DFT results

When B-substituted SiGe (F-43m, 0.926% B occupancy on the Ge site, 2.2×10²⁰ cm⁻³) (neutral dopants arranged periodically in an ordered alloy, fixed undoped r2SCAN cell, without spin-orbit interaction) is calculated with r²SCAN (remark: the same calculation in HSE06 missed its lab check), the calculated change in the band gap on doping (between the host-like band edges) is -0.007 eV.

When adsorbed AlH2(hfac) on ruthenium (0001) (hfac: hexafluoroacetylacetonate) is calculated with rev-vdW-DF2 (remark: some starts fell apart, so it may be short-lived), the zero-point energy change on adsorption is -0.07 eV, the net Bader charge on the adsorbate is -0.71 e, the work function change on adsorption (one adsorbate per 1.59 nm²) is 0.20 eV and the highest harmonic wavenumber of the adsorbate is 3059 cm-1.

When a surface Si atom (bonded to Si and Ge, and to 2 F of the adsorbate; 0.6 Å below the adsorbate-free surface's top heavy atom) beside reacted ClF3 (split into Cl (on Si) and 3 × F (on Si)) on H:Si0.5Ge0.5(100)-(2×1) with both atoms of every dimer singly H-terminated (at a coverage of 0.82/nm²) is calculated with r²SCAN ΔSCF on r²SCAN+rVV10 geometries (remark: one random arrangement of the alloy; other products may be lower), the core-level Si 2p3/2 binding energy (from the vacuum level of the adsorbate-free surface, calibrated to one measured line) is 106.11 eV, the core-level Si 2p3/2 binding-energy shift (relative to the substrate's own line) is 2.15 eV, the initial-state part of the Si 2p3/2 shift (relative to the substrate's own line) is 1.30 eV and the final-state (screening) part of the Si 2p3/2 shift (relative to the substrate's own line) is 0.85 eV.

We ran transition-state theory on ωB97M-V//r²SCAN+rVV10 on the reaction BuNH2 → C4H10N* + H* (by N-H scission, opening one of the surface's Si-N bonds; BuNH2 = butylamine) on amorphous Si3N4 with 4.3×10¹⁴ cm⁻² NH2 and 4.3×10¹⁴ cm⁻² NH (10 Pa gas pressure, 1.16 nm² cell) (remark: r2SCAN+rVV10 missed its lab check on sticking probabilities; its edge-sharing tetrahedra may be unusually reactive; one patch of a glass that a learned potential made; the product can fall back, so it assumes a further step that takes 1 s; the slab has a lower form; with estimated vibrations) and found that its log10 of the net rate per site in s⁻¹, ignoring competing reactions (150 °C) is -11.4, its log10 of the net rate per site in s⁻¹, ignoring competing reactions (250 °C) is -9.6, its log10 of the net rate per site in s⁻¹, ignoring competing reactions (350 °C) is -10.0 and its log10 of the net rate per site in s⁻¹, ignoring competing reactions (450 °C) is -10.6.

We ran RPBE on rescaled r²SCAN geometries on a suspended (101)-oriented film, 0.75 nm in thickness, of Al2Cu in I4/mcm (12-atomic-layer slab, both surfaces Al-terminated, unrelaxed spacing of 0.34 Å to the subsurface Cu layer, T = 300 K, transport along [1-1-1]) (remark: not checked against measurements) and found that its ballistic conductance per width is 6.27 G₀/nm, its ballistic conductance per cross-sectional area is 0.636 ×10¹⁵ S/m², its ratio to the bulk's ballistic conductance per area is 0.655 and its ratio to the bulk's conductivity (at the same constant relaxation time) is 0.474.

We ran DD-r²SCAN on interstitial Ir in 4H-SiC in P63mc (net spin 1 μB at charge +2 and 0 μB at charge +1, in a metastable form at charge +1) (remark: one charge is never the lowest (negative U); a lower electronic state was found; such values missed their lab check) and found that its relaxation energy (charge +2, from the geometry of charge +1) is 0.75 eV, its Huang Rhys factor (charge +2, from the geometry of charge +1) is 30, its effective phonon energy (charge +2, along the +2/+1 configuration coordinate) is 22 meV, its relaxation energy (charge +1, from the geometry of charge +2) is 0.70 eV, its Huang Rhys factor (charge +1, from the geometry of charge +2) is 25 and its effective phonon energy (charge +1, along the +2/+1 configuration coordinate) is 25 meV.

When the coherent twin interface on the (10-12) plane in Os in P63/mmc is calculated with r²SCAN (remark: rough), the expansion normal to the fault is 0.10 Å.

When an O atom (in C10H14CuO4; bonded to C, and to 2 Mo of the surface; O-C 1.45 Å, O-surface Mo 2.10 to 2.18 Å) of the adsorbed product of the step Cu(acac)2 → Cu(acac)* + acac* on bare Mo(110) (coverage 0.89 per nm²) is calculated with r²SCAN+rVV10 (remark: the product may have lower forms), the height above the adsorbate-free surface's top heavy atom is 1.7 Å.

When Sb on Ga's site in zinc-blende GaP in F-43m is calculated with r²SCAN with HSE06 band edges, the highest stable charge is 2 e and the lowest stable charge is -1 e.

When the gas-phase dissociative electron attachment e⁻ + GeCl(OMe) → GeCl⁻ + OCH3 is calculated with B2GP-PLYP-D3(BJ)//ωB97X-D3(BJ) (remark: not checked against measurements), the thermochemical threshold energy at 0 K is 2.74 eV.

We ran ωB97X-D3(BJ) on gaseous IrBr4 (name: iridium tetrabromide) (remark: a ground state's spin is unsure) and found that its zero-point energy is 0.083 eV and its highest harmonic wavenumber is 311 cm-1.

We ran r²SCAN+rVV10 on one H2O molecule in organosilicate glass (SiCOH) with one methyl group to each Si (modelled as Si22C22O33H66) (at one cell's bottleneck, centred 1.62 Å from the nearest atom of the undisturbed glass, closest contact H to O 1.94 Å) (remark: not checked against measurements; the glass is a bond-switching model) and found that its barrier to permeation (highest point of the easiest path through the glass, relative to the free gas) is -0.16 eV, its barrier to diffusion (highest point of the easiest path through the glass, relative to the lowest site) is 0.41 eV and its zero-point correction to the barrier to permeation is 0.08 eV.

When a rutile-type TiO2–ZrO2 superlattice with (100) interfaces (alternating 1 and 3 cation planes, zero stress, space group P2) is calculated with r²SCAN+rVV10 (remark: not checked against measurements), the effective coordination number of Zr is 6, the largest displacement of Zr from its ideal site is 0.09 Å and the largest displacement of O from its ideal site is 0.12 Å.

We ran rev-vdW-DF2 on Ni_Si in CoSi(100) (Co/Si-terminated, site depth 4.4 Å) (remark: this method missed its lab check on pure metals; the clean slab may be magnetic) and found that its substitution energy (Ni taken from ferromagnetic solid Ni, Si returned to solid Si) is 1.58 eV.

When the removal of one surface atom as TiCl4(g) on initially bare anatase TiO2(101), after replacing 7.8 O per nm² by 2 Cl each (1.16 nm² cell) is calculated with r²SCAN+rVV10 (remark: not checked against measurements; a rebuilt layer, which a real surface needn't reach; an upper bound), the removal energy (at the easiest site found, with any ligands taken from the surface) is 2.68 eV.

We ran optB88-vdW//r²SCAN+rVV10 on MoO2Cl2 adsorbed on a full inhibitor layer of butylphosphonic acid (bound by BuPO3H2 + OH* → PC4H10O3* + H2O; 4.7 per nm²) on amorphous Ta2O5 with 4.7 OH/nm² (1.27 nm² of surface per supercell) (remark: not checked against measurements; one patch of a glass that a learned potential made; the slab has a lower form) and found that its molecular adsorption energy (negative if bound) is -0.63 eV.